DFT results

| crystal | space group | case | theory | remark | formation energy [eV] |
|---|---|---|---|---|---|
| InGa<sub>5</sub>Al<sub>2</sub>N<sub>8</sub> | P3m1 | neutral point defect Cu<sub>i</sub>, 48-atom cell, from the pure elements | DFT-HSE06 | doubtful: it includes the strain energy of another functional's geometry | 4.6 |
| Fe<sub>12</sub>B<sub>5</sub>Si | Immm | neutral point defect B<sub>Fe</sub> (3-fold site), 36-atom cell, from the pure elements | SevenNet-l3i5 (machine-learned potential) | - | 1.4 |
| Y<sub>3</sub>TaPd<sub>12</sub> | P4/mmm | neutral point defect V<sub>Pd</sub> (site 2 of 5), 32-atom cell, from the pure elements | MACE-MPA-0 (machine-learned potential) | - | 2.2 |
| MgPb<sub>4</sub>S<sub>5</sub> | Immm | neutral point defect V<sub>Pb</sub> (site 2 of 2), 30-atom cell, from the pure elements | rVV10 | doubtful: it includes the strain energy of another functional's geometry | 2.1 |
| NbW<sub>3</sub> | P4<sub>2</sub>/mmc | neutral point defect V<sub>W</sub> (12-fold site), 32-atom cell, Nb-rich | PET-MAD-S 1.6 (machine-learned potential) | - | 3.4 |
| HfRuPdGa | I-4m2 | neutral point defect V<sub>Ga</sub>, 32-atom cell, from the pure elements | N12 | doubtful: it includes the strain energy of another functional's geometry | 3.4 |
| AuSiAs | P1 | neutral point defect V<sub>Si</sub>, 36-atom cell, from the pure elements | DFT-PBEsol | - | 2.5 |
| InGaAl2P4 | P2221 | neutral P vacancy (next to 2 Al, 1 Ga and 1 In), 32-atom cell, from the pure elements | PET-OMat-S (machine-learned potential) | - | 2.9 |
| Cs3As2Cl9 | P-3m1 | neutral Cs vacancy (site 1 of 2), 28-atom cell, from the pure elements | DFT-PBEsol | - | 4.7 |
| TiSn<sub>3</sub>S<sub>6</sub>Se<sub>2</sub> | P3m1 | neutral point defect Li<sub>i</sub>, 36-atom cell, from the pure elements | r2SCAN+D3(BJ) | doubtful | -2.1 |
| Y<sub>2</sub>Sc<sub>5</sub>InN<sub>8</sub> | P4/mmm | neutral point defect V<sub>Sc</sub> (site 1 of 2), 32-atom cell, from the pure elements | DFT-r2SCAN | - | 9.4 |
| Pd<sub>6</sub>NiAg | P4/mmm | neutral point defect V<sub>Ag</sub>, 32-atom cell, from the pure elements | DFT-r2SCAN | - | 1.4 |
| NbFe<sub>2</sub> | Fd-3m | neutral point defect V<sub>Nb</sub>, 24-atom cell, Fe-rich | optB88-vdW | doubtful: it includes the strain energy of another functional's geometry | 2.3 |
| KMg<sub>4</sub>Bi<sub>3</sub> | P4/mmm | neutral point defect V<sub>Bi</sub> (4-fold site), 32-atom cell, from the pure elements | PET-OMat-S (machine-learned potential) | - | 1.8 |
| Au<sub>3</sub>Ag<sub>7</sub>Sn | P3m1 | neutral point defect Au<sub>Ag</sub> (next to 7 Ag, 2 Au and 2 Sn), 33-atom cell, from the pure elements | DFT-r2SCAN | - | -0.2 |
| MgTaRuCo | F-43m | neutral point defect V<sub>Ta</sub>, 32-atom cell, from the pure elements | DFT-HSE06 | doubtful: it includes the strain energy of another functional's geometry | 5.8 |
| Sc<sub>4</sub>IrNi<sub>2</sub> | R-3m | neutral point defect H<sub>i</sub>, 28-atom cell, from the pure elements | r2SCAN+SOC | - | -0.7 |
| W<sub>3</sub>Rh<sub>5</sub> | Amm2 | neutral point defect V<sub>W</sub> (site 3 of 3), 32-atom cell, Rh-rich | r2SCAN+SOC | doubtful: it includes the strain energy of another functional's geometry | 1.7 |
| ZrTiN2 | P-3m1 | neutral Ti-on-Zr antisite (site 2 of 2), 48-atom cell, from the pure elements | DFT-PBEsol | - | 0.1 |
| In<sub>2</sub>GaAlP<sub>4</sub> | P3m1 | neutral point defect Al<sub>In</sub> (site 1 of 2), 32-atom cell, from the pure elements | DFT (LDA) | doubtful: it includes the strain energy of another functional's geometry | -0.8 |
| Zr<sub>2</sub>PbC | P6<sub>3</sub>/mmc | neutral point defect V<sub>Pb</sub>, 32-atom cell, from the pure elements | DFT (LDA) | doubtful: it includes the strain energy of another functional's geometry | 2.5 |
| Sc<sub>5</sub>Se<sub>4</sub> | I4/m | neutral point defect V<sub>Se</sub>, 27-atom cell, Sc-rich | TM | doubtful: it includes the strain energy of another functional's geometry | 1.6 |
| BaGeAs<sub>2</sub>O<sub>8</sub> | C2/m | neutral point defect V<sub>O</sub> (site 3 of 3), 36-atom cell, from the pure elements | DFT-HSE06 | doubtful: two programs disagree under PBEsol | 2.9 |
| Bi<sub>2</sub>InSb<sub>3</sub>Te<sub>9</sub> | P3m1 | neutral point defect Sb<sub>i</sub>, 45-atom cell, from the pure elements | r2SCAN+rVV10 | doubtful: a label or description may not fit the structure that was computed | 1.6 |